Simulation summary

We ran r2SCAN on HSE06 geometries on F on C's site in 4H-SiC (P63mc) (4H polytype, charge 0, spin 1/2, on the quasi-cubic site of C, about Cs symmetry, nucleus: C with 4 Si at 1.83 to 1.89 Å, 1.83 Å from the atom with the most spin, mean of 2 alike) (remark: in a test radical the isotropic part was over 25% off the all-electron value) and found that its isotropic ¹³C hyperfine coupling constant is 25.8 MHz and its dipolar part of the ¹³C hyperfine interaction, (A∥ − A_iso)/2 is 2.35 MHz.

When the reaction Si-CH3 + NH3 → Si-NH2 + CH4 of one molecule with one Si-CH3 bond in amorphous carbon-doped silicon oxide (SiCOH) with a methyl/Si molar ratio of one third (represented by Si₃₀C₁₀O₅₅H₃₀) (at one 1.83 Å bond picked as typical, with the attacked Si bonded to 3 O and 1 C, and the leaving C to 3 H and 1 Si at angles of 108°, 112° and 113° to the bond, at the transition state) is calculated with r2SCAN+rVV10 (remark: the glass is a bond-switching model), the imaginary frequency (rest of the glass fixed) is 1382 cm^-1, the r(Si_attacked–C_leaving) is 2.30 angstrom, the r(Si_attacked–N_molecule) is 1.86 angstrom, the distance of the transferred hydrogen atom from the molecule's nitrogen atom is 1.27 angstrom and the distance d(C–H) between the leaving and transferred atoms is 1.41 angstrom.

We ran harmonic transition-state theory on RPBE//rev-vdW-DF2 on the reaction Me-amd* → CH3CNCH3* + CH3N* on Si-terminated MnP-type RhSi(011) (axes b < a < c) (Me-amd: N,N'-dimethylacetamidinate) and found that its log10 of the rate constant of the forward reaction in s⁻¹ at 200 °C is -1.6, its log10 of the rate constant of the forward reaction in s⁻¹ at 300 °C is 1.0, its log10 of the rate constant of the forward reaction in s⁻¹ at 400 °C is 2.7 and its log10 of the reverse reaction rate per site in s⁻¹ at unit coverages and 300 °C is 9.6.

When an ordered monolayer of the sulfonic acid C8H18O3S (R-SO3H → RSO3* + H*, R = octyl, H* on a surface anion) on bare monoclinic ZrO2(-111) (4.51 molecules per nm², 2 per cell) is calculated with optB88-vdW on rev-vdW-DF2 geometries (remark: this kind of calculation missed its lab check; such changes were mostly too negative), the work function change upon coating (vacuum level shift, no band bending) is -0.47 eV.